Si, vacancy paired with a lithium interstitial, charge +1, spin 1, about Cs symmetry, nucleus: Si with 3 Si at 2.35 to 2.36 Å, 3.97 Å from the atom with the most spin / HSE (remark: rough, as it's sensitive to the k-mesh; the isotropic part lacks core polarization) / smallest-magnitude principal value of the ²⁹Si hyperfine tensor: 8.45 MHz / ²⁹Si A-tensor principal component of second-largest magnitude: 8.45 MHz / ²⁹Si A-tensor eigenvalue of greatest magnitude: 38.9 MHz